| Formula | Space group | Case | Functional | Result | experiment |
|---|---|---|---|---|---|
| ScBiO3 | Cc | -3% biaxial strain in the (001) plane | PET-OMAD-S (machine-learned potential) | wavenumber of the lowest-lying optical phonon at the Brillouin zone centre (negative if imaginary) 21.71 cm-1 | - |
| ZrSiO4 | I41/amd | - | r²SCAN+D3(BJ) | wavenumber of the lowest-lying optical phonon at the Brillouin zone centre (negative if imaginary) 133.0 cm-1; mean high-frequency relative permittivity 3.873; polarization-averaged long-wavelength refractive index 1.968; double refraction (ne − no) 0.050 | electronic permittivity 3.84 (zircon, above 10^12 Hz), refractive index 1.923 (zircon, at 589.3 nm, 293 K), size of the birefringence 0.055 (zircon, at 589 nm) |